At the r2SCAN+rVV10 level, the band of the bend of OH bonded to Hf and Si (one mode per cell) at the reacting site after the step O-H* + Hf(OEt)4 → O-Hf(OEt)3* + EtOH on α-cristobalite SiO2(101) with 4.9 single silanols per nm² (1.6 nm² cell) (remark: not checked against measurements; the product may have lower forms) shows an IR intensity per cell from the dynamic dipole normal to the surface of 45 km/mol.
At the DD-PBE0 on HSE06 geometries level, the lanthanum-lanthanum pair (LaHf–LaHf) in orthorhombic HfO₂ (space group Pca2₁) (charge -1, spin 1/2, about C1 symmetry, nucleus: Hf with 7 O at 2.10 to 2.15 Å, 2.13 Å from the atom with the most spin) (remark: this charge is never the stable one; the defect's images may have set the spin's place; the electron may be partly the host's own) shows a net spin within the atom's Voronoi cell of -0.006 electrons.